DFT results

Task: estimate the derived from a calculation of effective masses (r2SCAN on HSE06's structure, without spin-orbit coupling) result for cubic Ba2HfTiO6 (space group Fm-3m, No. 225).
Answer: conduction-band complexity factor 7.0

Q: What does derived from a calculation of effective masses (r2SCAN on HSE06's structure, without spin-orbit coupling) give for stannite Cu2ZnSiTe4 (space group I-42m)?
A: The conduction-band complexity factor is 2.2.